The (10-10) surface of MgZnSe2 (space group P63mc) (7.2 Å film) was studied in CHGNet 0.3.0 (machine-learned potential), where its specific surface energy equals 0.34 J/m².
AgCd2AlTe4 (space group Pmm2) was studied in r²SCAN, where its electronic DOS in a window of about ±0.4 eV centered on the Fermi energy equals 0.021 states/eV per atom.
Within SevenNet-l3i5 (machine-learned potential), BaSr3Zr4O12 (space group Pm) is found to have a mixing energy relative to SrZrO3 and BaZrO3 in the Pnma structure of 8.853 meV/atom.
Within PET-OMAD-S (machine-learned potential), the (100) surface of Ga2Ta3 (space group P4/mbm) (6.8 Å film) is found to have a specific surface energy of 2.78 J/m².
Within TPSS, a neutral native tellurium interstitial in MoReS2Te2 (space group Imm2) (24-atom cell) is found to have an electronic DOS in a window of about ±0.4 eV centered on the Fermi energy of 0.330 states/eV per atom.
As measured, VSi2 (P6222) has a work function of 3.2 eV (298 K). Within BLYP, C40 VSi2(0001) surface (6.3 Å film) is found to have a work function of 3.58 eV.
Within PBEsol, Li2ClF(110) surface (space group P4/mmm) (9.5 Å film) (remark: doubtful: the cells may differ in a second way, such as a distortion that only some of them made, so their differences needn't come from the stated change) is found to have an ionization energy of 7.66 eV.
PdNiIn3(11-20) surface (space group P3m1) (4.4 Å film) was studied in PBE, where its electronic DOS in a window of about ±0.2 eV centered on the Fermi energy equals 0.523 states/eV per atom.
Within PBEsol, Mn3VAl2B4 (space group Cm) is found to have an electronic DOS in a window of about ±0.4 eV centered on the Fermi energy of 0.597 states/eV per atom and a mixing energy relative to Mn2AlB2 and V2AlB2 in the Cmmm structure of -6.246 meV/atom.
A neutral iridium vacancy (site 2 of 2) in RuIr3O8 (space group Cmmm) (24-atom cell, from the pure elements) was studied in RPBE (remark: doubtful: it includes the strain energy of another functional's geometry), where its formation enthalpy equals 2.19 eV.
GeSiO4(010) surface (space group Cmmm) (12.4 Å film) was studied in r²SCAN, where its electron affinity equals 5.57 eV.
Within r²SCAN, Al5InN2P4 (space group Pm) (remark: doubtful) is found to have an orientationally averaged effective hole mass (harmonic average) of 0.386 m_e.
A substitutional tantalum impurity at the niobium site (next to 2 C and 4 N) in Ti3Nb2CN4 (space group Cm) (16.7% Ta) was studied in vdW-DF-cx, where its electronic DOS in a window of about ±0.4 eV centered on the Fermi energy equals 0.397 states/eV per atom.
Within r²SCAN, hexagonal close-packed Ag(10-10) surface (9.9 Å film) (remark: doubtful) is found to have an electronic DOS in a window of about ±0.2 eV centered on the Fermi energy of 0.232 states/eV per atom.
Within PBE, LiBSe2(11-20) surface (space group P3m1) (8.8 Å film) (remark: doubtful: it includes the strain energy of another functional's geometry) is found to have a specific surface energy of -0.55 J/m².
Within PBE, neutral interstitial hydrogen in spinel MgGa2O4 (28-atom cell, from the pure elements) (remark: doubtful: it includes the strain energy of another functional's geometry) is found to have a formation enthalpy of 3.38 eV.
Within PBE, Ni2MnGa(100) surface (space group I4/mmm) (7.5 Å film) is found to have an electronic DOS in a window of about ±0.2 eV centered on the Fermi energy of 0.736 states/eV per atom, a spin polarization ratio near the Fermi energy of -8.64 % and a maximum local spin moment of 3.971 μ_B.
A substitutional sulfur impurity at the iodine site in gamma-CuI (1 in 16) was studied in r²SCAN, where its substitution energy equals -0.08 eV.
Within MACE-MPA-0 (machine-learned potential), Pb8C6SnGe (space group F-43m) is found to have a modulus of rigidity (Hill average) of 23.33 GPa, an isotropic Young's modulus in the Voigt–Reuss–Hill (VRH) scheme of 62.34 GPa, a highest Γ-point phonon frequency of the simulation cell of 370.6 cm-1 and a mixing energy relative to Pb4C3Ge and Pb4C3Sn in the P-43m structure of 4.991 meV/atom.
Within PBE, L10 CuNi is found to have a ΔE_mix vs. Fm-3m Ni and Fm-3m Cu of 48.35 meV/atom.
HfSnO4(010) surface (space group Cmmm) (3.4 Å film) was studied in PET-OMat-S (machine-learned potential), where its specific surface energy equals 1.88 J/m².
Mg4SnSiO8 (space group F-43m) was studied in PBEsol (remark: doubtful), where its orientationally averaged effective hole mass (harmonic average) equals 3.605 m_e.
cubic PdSe2 was studied in PBE, where its unit-cell parameter a equals 6.268 Å.
Experiment gives bulk ZnSe (F-43m) a band gap of 2.6 eV (300 K). Within HSE06, ZnSe(110) surface (12.2 Å film) is found to have a calculated Eg^dir of 2.712 eV.